Calculated properties

Formula	Symmetry	Case	Functional	Remark	Result
CaYCuAl	F-43m	-	r2SCAN meta-GGA	-	DOS near E_F (about ±0.2 eV) 0.544 states/eV per atom; mean Fermi speed 5.245 10⁵ m/s; isotropically averaged Drude plasma energy 4.669 eV; ρ × λ (directional average) 13.16 10⁻¹⁶ Ω m²
Al7Lu2Mg	P-4m2	-	PET-OMat-S (machine-learned potential)	-	atomic volume 20.1 Å^3/atom
Hf4Mg2CN	P-3m1	-	rev-vdW-DF2	-	DOS near E_F (about ±0.2 eV) 0.509 states/eV per atom
AgSrSCl	P4/nmm	uniaxially strained by +1.2% along [001]	r2SCAN meta-GGA	-	lattice parameter a 4.424 angstrom; lattice parameter c 9.469 angstrom; density ρ 4.713 g/cm³; nearest-neighbor distance averaged over all atoms 2.801 angstrom; shortest S nearest-neighbour distance 2.706 angstrom; longest S bond length in the first coordination shell 2.706 angstrom
TlPtTiLi	F-43m	-	r2SCAN meta-GGA	-	average lattice thermal conductivity at room temperature 4.138 W/(m·K); average κ_L at room temperature (isotopically pure) 4.161 W/(m·K)
CdPbBaO2Br2	Cm	-	r2SCAN+rVV10	-	hole effective mass m_h* harmonically averaged over directions 2.190 mₑ
magnesite (MgCO3)	R-3c	(0001) biaxial strain, ε = -0.75%	WC	-	electron band mass 1.21 mₑ
AlAgRb2Cl6	Fm-3m	-	r2SCAN meta-GGA	without LO-TO splitting	highest-frequency Γ mode without LO–TO splitting 326 cm^-1